DFT results

Cu3Sn in P63/mmc
functional: r²SCAN
highest phonon energy: 28 meV

RhGeS in P21
functional: r²SCAN
electron Frohlich coupling: 0.337
electron polaron binding: 9.5 meV
electron polaron mass: 1.2 m_e
hole Frohlich coupling: 0.204
hole polaron binding: 5.8 meV
hole polaron mass: 0.54 m_e

AgF4Y in P4/mmm
functional: HSE06
electronic permittivity: 2.45
refractive index: 1.56
birefringence: 0.003
reflectance below the gap: 0.048
electronic polarisability: 6.62 Å³ per formula unit

CsH2AsO4 in Fdd2, electrons
functional: r²SCAN + SOC
Seebeck coefficient at 600 K (doping 1e+18 per cm³): -498 μV/K
Seebeck coefficient at 600 K (doping 1e+19 per cm³): -302 μV/K
Seebeck coefficient at 600 K (doping 1e+20 per cm³): -127 μV/K

N2TiZn in I-42d
functional: r²SCAN
static dielectric constant: 14.5

I3Sc in R-3
functional: r²SCAN+rVV10
energy above hull: 0.0 meV/atom
cohesive energy: 3.58 eV/atom
density: 4.66 g/cm³
formation energy with spin-orbit coupling: -1.419 eV/atom
expt.: cohesive energy = 3.23 eV per atom (heats of formation), density = 4.7 g/cm³, formation enthalpy = -531.7 kJ/mol (298 K)

BNdPt3 in P4mm
functional: HSE06
undoped carriers of each sign (300 K): 2e+21 per cm³
undoped carriers of each sign (600 K): 2.1e+21 per cm³
undoped carriers of each sign (900 K): 2.1e+21 per cm³

monoclinic ErKO8W2, T = 300 K
functional: r²SCAN
lattice thermal conductivity within one 100 nm grain (a): 2.0 W/(m K)
lattice thermal conductivity within one 100 nm grain (b): 1.5 W/(m K)
lattice thermal conductivity within one 100 nm grain (c): 2.7 W/(m K)

AuCsF6 in R-3
functional: r²SCAN
vibrational free energy (50 K): 48 meV/atom
vibrational free energy (100 K): 42 meV/atom
vibrational free energy (200 K): 22 meV/atom
vibrational free energy (298 K): -7 meV/atom
vibrational free energy (600 K): -135 meV/atom
vibrational free energy (1000 K): -361 meV/atom

GeLi2O4Zn in Pmn21, positive charge carriers (holes)
functional: HSE06 + SOC
Seebeck coefficient at 300 K (doping 1e+18 per cm³): 714 μV/K
Seebeck coefficient at 300 K (doping 1e+19 per cm³): 516 μV/K
Seebeck coefficient at 300 K (doping 1e+20 per cm³): 324 μV/K
Seebeck coefficient at 300 K (doping 1e+21 per cm³): 158 μV/K

BiO2SY in P3m1
functional: r²SCAN
strongest infrared line: 314 cm-1
strongest infrared line's intensity: 1899 km/mol
total infrared intensity: 5176 km/mol
highest polar longitudinal frequency: 531 cm-1

Li2CuSb in F-43m
functional: r²SCAN
remark: signs depend on the cell's orientation
Pockels coefficient (r41): -3.60 pm/V

alpha-BeO4S, n-type carriers
functional: r²SCAN + SOC
Seebeck coefficient at 600 K (doping 1e+18 per cm³): -516 μV/K
Seebeck coefficient at 600 K (doping 1e+19 per cm³): -320 μV/K
Seebeck coefficient at 600 K (doping 1e+20 per cm³): -141 μV/K

half-Heusler AuDyPb
functional: r²SCAN + SOC
remark: The undoped crystal's own electrons and holes change the coefficient by 10 μV/K or more up to 10²⁰ per cm³ at 300 K, up to 10²⁰ at 600 K and up to 10²⁰ at 900 K, and the second set's often at heavier doping and lower temperature too. Those values, of which some even have their sign reversed, hang on the overlap, and on giving electrons and holes the same relaxation time. r2SCAN can close a real gap. In the DFT code and without spin-orbit coupling, HSE06 gives these bands no gap
undoped Seebeck coefficient with scattering by density of states (300 K): 36 μV/K
undoped Seebeck coefficient with scattering by density of states (600 K): 26 μV/K
undoped Seebeck coefficient with scattering by density of states (900 K): 17 μV/K

Sr3TeS2 in P-3m1, holes
functional: HSE06 + SOC
Seebeck coefficient at 300 K (doping 1e+18 per cm³): 460 μV/K
Seebeck coefficient at 300 K (doping 1e+19 per cm³): 266 μV/K
Seebeck coefficient at 300 K (doping 1e+20 per cm³): 98 μV/K
Seebeck coefficient at 300 K (doping 1e+21 per cm³): 19 μV/K

NO3Br in P212121, holes
functional: HSE06 + SOC
Seebeck coefficient at 900 K (doping 1e+18 per cm³): 747 μV/K
Seebeck coefficient at 900 K (doping 1e+19 per cm³): 549 μV/K
Seebeck coefficient at 900 K (doping 1e+20 per cm³): 353 μV/K
Seebeck coefficient at 900 K (doping 1e+21 per cm³): 172 μV/K